DFT results

1. S2Ti (P63/mmc, No. 194), 2D sheet, 2 layers thick: HSE06 calculated direct band gap 1.944 eV
2. N2Zr3 (R-3c, No. 167), point defect O_N, substituted fraction x = 1/12: r2SCAN energy of substitution -1.96 eV
3. ordered AlTe0.25Se0.25S0.5 (P3m1, No. 156), point defect Ge_Al (site 1 of 4), substituted fraction x = 1/16: PBE+D3(BJ) calculated energy of the lowest unoccupied state relative to the highest occupied state 0.000 eV
4. Ni3Cu2Al5 (P4/mmm), (110) surface, 4.1 Å film: PBE ⟨dNN⟩ 2.480 Å, height difference between the highest and lowest nuclei in the film 2.149 Å, shortest interatomic distance 2.449 Å
5. NiFe (C2/m), (100) surface, 16.5 Å film: r2SCAN workfunction 4.87 eV
6. Ga2InN3 (100) surface (Cmc21, No. 36), film thickness 9.9 Å: PBEsol ionization potential (IP) 6.12 eV
7. NaSi2N3 (Cmc21): LDA calculated direct band gap 4.323 eV
8. CN4Si2 (010) surface (P21/m, No. 11), film thickness 5.5 Å: HSE06@PBE electron affinity 3.11 eV
9. 2H-NbS2 (P63/mmc), sheet, 4 layers: vdW-DF-C09 density of states N(E) averaged over approximately EF ± 0.2 eV 0.864 states/eV per atom
10. CNb, (001) surface slab, approximately 11 Å thick, with Hf on the outermost Nb sites: PBE ⟨dNN⟩ 2.208 Å, distance between the outermost atomic planes 9.059 Å, minimum distance d_min from a substitution site to any atom in the rest of the slab 2.192 Å
11. BiLi6O6Rb (R-3m, No. 166), neutral point defect Vac_Li, pure-element reservoirs, 28-atom supercell: MACE-MPA-0 (machine-learned potential) energy of formation 3.58 eV
12. ordered Cd0.4Zn0.6S0.6Se0.4 (11-20) surface (R3m, No. 160), film thickness 4.0 Å: LDA electron affinity 3.65 eV
13. ordered Sn0.5Si0.5O2 (P21, No. 4), point defect Ta_Sn, substituted fraction x = 1/4: r2SCAN unit cell dimension a 5.442 Å, b 4.729 Å, length of lattice vector c 7.465 Å, average nearest-neighbor distance at the 5-coordinate dopant site 1.976 Å, atomic volume change ΔΩ/Ω0 9.768 %
14. Si2W, (101) surface slab, approximately 9 Å thick, with As on the outermost Si sites: PBEsol workfunction 4.63 eV
15. ordered Ga0.4Al0.6Sb (C2, No. 5): r2SCAN+rVV10 (remark: doubtful: it includes the strain energy of another functional's geometry) ΔHf -0.22 eV per atom
16. 2H-WSSe (P63mc), sheet, 2 layers: HSE06@PBE (remark: doubtful) electron affinity 2.94 eV
17. ordered ScTa0.5Nb0.5N2 (P-6m2, No. 187): PBE cell volume per atom 10.9 Å³/atom
18. 3C-Ag, point defect Mn_Ag, substituted fraction x = 1/27: r2SCAN cell spin magnetic moment 4.925 μB, max. atomic spin moment ms 4.329 μB
19. α-GeS, 2D sheet, 5 layers thick: rev-vdW-DF2 ⟨dNN⟩ 2.451 Å, distance between the outermost atomic planes 23.72 Å, mean layer spacing 5.274 Å
20. Li5O5Ta (C2/m, No. 12), point defect W_Ta, substituted fraction x = 1/6: PBE cell spin magnetic moment 0.998 μB, max. atomic spin moment ms 0.708 μB
21. 2H-SiC (P63mc), (11-20) surface, 9.2 Å film, hydrogen-capped: r2SCAN ionization potential (IP) 5.26 eV
22. ordered YRe2Si0.5Ge0.5C (Amm2, No. 38): rev-vdW-DF2 (remark: doubtful: the cell and its end members may not have kept one structure) excess enthalpy over a mechanical mixture of Cmcm YRe2SiC and Cmcm YRe2GeC -0.976 meV per atom
23. ZrTiSnSe6, I substituting for Se (next to 2 Sn and 1 Ti) in a sheet, 16.7% I: PBEsol unit cell dimension a 3.731 Å, b 19.83 Å, distance between the outermost atomic planes 3.541 Å, average nearest-neighbor distance at the 3-coordinate dopant site 3.019 Å, per-atom area change ΔA/A0 3.573 %
24. Al2As2GaP (P3m1, No. 156), neutral point defect Vac_As (next to 3 Al and 1 Ga), pure-element reservoirs, 24-atom supercell: PBEsol energy of formation 3.59 eV